Calculated properties

According to PBE+D4, ordered CuIn0.5Ga0.5O2 (space group No. 164) (-2.4% biaxial strain in the (0001) plane) has a computed band gap of 0.44 eV.

According to DFT (LDA), ordered W0.75Mo0.25SSe (space group No. 6) (-1.5% uniaxial strain along [010]) has a computed band gap of 0.69 eV.